Mg3La (space group P63/mmc), (0001) surface, 5.2 Å film by HSE06 → calculated VBM–CBM gap 0.0 eV [experiment: bulk Mg3La (Fm-3m): band gap = 0 eV (a metal, no gap)]
Ba3Fe2PbO9 (space group P-3m1), neutral O vacancy (next to 2 Fe), 30-atom cell, from the pure elements by PBEsol → E_f 1.5 eV
Ag4SSe3Te4Y4 (space group No. 8) by r2SCAN → calculated VBM–CBM gap 1.9 eV
TiTa5Al2C4 (space group P3m1), Mg substituting for Ti, 1 in 4 by PBEsol → mean density of states in a window of roughly ±0.4 eV centred on E_F 0.291 states/eV per atom
Sc4CuAg3O8 (space group R-3m) by MACE-MPA-0 (machine-learned potential) → bulk modulus B_0 119 GPa
La3Sn2Zn2 (space group No. 71), neutral tin self-interstitial (Sn_i), cell size N_atoms = 35 by BEEF-vdW (remark: doubtful: a label or description may not fit the structure that was computed) → mean density of states in a window of roughly ±0.4 eV centred on E_F 0.782 states/eV per atom
(10-10) Al3AuRh2Zr3 surface (space group No. 189), 6.3-Å-thick slab by PBEsol → mean density of states in a window of roughly ±0.2 eV centred on E_F 0.851 states/eV per atom
(0 1 0) LaTe4Tl5 surface (space group No. 12), 6.9-Å-thick slab by HSE06 → electron affinity χ 3.3 eV
Hf3N8Ti2Zr3 (space group No. 8), neutral zirconium-on-titanium antisite defect (Zr_Ti) (site 2 of 2), cell size N_atoms = 48 by r2SCAN → mean outward NN displacement Δr around the defect 0.050 Å, largest atomic shift in the host crystal 0.052 Å
AgAu2Mg3Y3 (space group No. 189) by r2SCAN → bulk modulus B_0 72 GPa
Sb2Se5 (space group No. 12) by LDA → cell volume per atom 29 A^3/atom
Tl5Br3I2 (space group C2/m), neutral Br vacancy (6-fold site), 30-atom cell, from the pure elements by MACE-MPA-0 (machine-learned potential) → E_f 1.9 eV
(1 0 0) As2GaIn4Sb3 surface (space group No. 119), 4.4-Å-thick slab by PBEsol → specific surface energy 0.4 J/m²
Ca2MgO3 (space group P-3m1), (11-20) surface, 8.1 Å film by LDA (remark: doubtful: it includes the strain energy of another functional's geometry) → specific surface energy 1.9 J/m²
Ca2Cl5Rb (space group No. 71) by PET-OMAD-S+D3(BJ) (machine-learned potential) → bulk modulus B_0 31 GPa
BiRb3, (110)-oriented slab, ≈10-Å-thick layer by PBEsol → mean density of states in a window of roughly ±0.2 eV centred on E_F 0.809 states/eV per atom